Simulation summary

Sc₅GaN₆ in C2/m, (010) face, 4.7 Å thick film by DFT (LDA) -> work function φ 3.75 eV